First-principles data

Within HSE, AlPtCoRh (space group Pmmm, no. 47) (spins parallel) (remark: doubtful) is found to have a maximum local spin moment of 2.354 Bohr magnetons. RhCaSe3 (space group Cmcm, no. 63) (+1% biaxial strain in the (001) plane) was studied in r2SCAN-L, where its D(E) averaged from about 0.2 eV below to about 0.2 eV above E_F equals 0.594 states/eV per atom. Within HSE, K2SI3Br3 (space group Fmm2, no. 42) (+1.6% biaxial strain in the (001) plane) is found to have a first-shell I bond distance (max.) of 2.702 Å. SrSbO3 (space group C2/m) was studied in r²SCAN, where its arithmetic mean of the Voigt and Reuss shear moduli equals 48.99 GPa, its Young's modulus (Voigt–Reuss–Hill average) equals 131.8 GPa, its VRH Poisson's ratio equals 0.345, its longitudinal sound speed in the polycrystalline material equals 5.891 km s⁻¹ and its transverse sound velocity v_t of the polycrystalline aggregate equals 2.866 km s⁻¹. Within GGA-PBEsol, Ga2BeTe4 (space group I-4, no. 82) is found to have a directional harmonic mean hole mass ⟨1/m_h*⟩⁻¹ of 0.218 m0. Within MACE-MPA-0+D3(BJ) (machine-learned potential), Zn4BeSe4Te (space group R3m, no. 160) (remark: without LO-TO splitting) is found to have an ω_max(Γ) of 525 1/cm. GaWBr6 (space group F-43m, no. 216) was studied in WC, where its D(E) averaged from about 0.2 eV below to about 0.2 eV above E_F equals 0.803 states/eV per atom. Within r²SCAN, Mg2PtO4 (space group Cmmm) is found to have a directional harmonic mean hole mass ⟨1/m_h*⟩⁻¹ of 1.630 m0. Within SCAN, InCuTe2 (space group Pmn21, no. 31) is found to have a total-energy difference E − E_I-42d of 49.66 meV per atom. Within r²SCAN, MnRb3O4 (space group I-42m, no. 121) (at 2 GPa) is found to have a volume per atom of 19.7 Å³ per atom. Within HSE, UCa2P2O10 (space group C2/m, no. 12) is found to have a lattice constant a of 11.73 Å, a b lattice parameter of 5.559 Å, a unit cell dimension c of 6.351 Å, a crystal density of 4.554 g/cc, a nearest-neighbor distance averaged over all atoms of 1.680 Å and an interaxial angle β in the conventional cell of 108.0 deg. Within MS2, NiMnCl6 (space group P-31m, no. 162) is found to have a maximum local spin moment of 2.809 Bohr magnetons. Within rVV10, C2H6Cd (space group P21/c) (remark: without LO-TO splitting) is found to have an ω_max(Γ) of 3055 1/cm. Within HISS, C23H25NO4 (space group P-1, no. 2) is found to have a calculated E_g of 2.78 eV. BiScO3 (space group Cc, no. 9) (+0.75% uniaxial strain along [001]) was studied in GGA-PBEsol, where its energy relative to the unstrained structure equals 0.357 meV per atom and its uniaxial stress (+ tensile, − compressive) equals 1.323 GPa. TaCo3 (space group P63/mmc) was studied in HSE, where its D(E) averaged from about 0.2 eV below to about 0.2 eV above E_F equals 0.471 states/eV per atom. Within r2SCAN+rVV10, Mg2MnCl6 (space group C2/m) (spins alternating (001) planes) is found to have a volume per atom of 22.1 Å³ per atom. Sn7Se6Te (space group C2/m) (on the lattice of Ge7Se6Te) was studied in r²SCAN, where its D(E) averaged from about 0.4 eV below to about 0.4 eV above E_F equals 0.123 states/eV per atom. Within r2SCAN+rVV10, Mo2GeSe6 (space group C2/m, no. 12) (on the lattice of Mo2PtSe6) is found to have a calculated E_g of 0.00 eV. Sr2CaPBi (space group P4/mmm, no. 123) (at 3 GPa) was studied in r2SCAN+D4, where its calculated E_g equals 0.43 eV. Within GGA-PBEsol, CeAg2N2 (space group P-3m1, no. 164) (-2.4% biaxial strain in the (0001) plane) is found to have a calculated E_g of 0.00 eV. Within TASK, RhBaO6I (space group P312, no. 149) (at 15 GPa) is found to have a calculated direct gap E_g,dir of 2.743 eV. Within v2-sregTM, kotulskite (PdTe) is found to have a D(E) averaged from about 0.2 eV below to about 0.2 eV above E_F of 0.493 states/eV per atom and an average electron speed at the Fermi level of 5.726 10⁵ m/s. Within WC, SbTe2 (space group C2/m) (remark: doubtful: it includes the strain energy of another functional's geometry) is found to have a formation enthalpy of -0.04 eV per atom.